Computed values

When Zn3HfNbN5 (P21) is calculated with DFT (r2SCAN), the E_form is -0.82 eV atom⁻¹.
We ran DFT (r2SCAN) on Pt2ZnGa2 (P-3m1) and found that its theoretical density is 12.23 g/cc, its energy relative to the most stable decomposition products is -3 meV per atom, its cohesive energy of the solid is 4.34 eV atom⁻¹ and its density of states at the Fermi energy is 0.28 per eV per atom.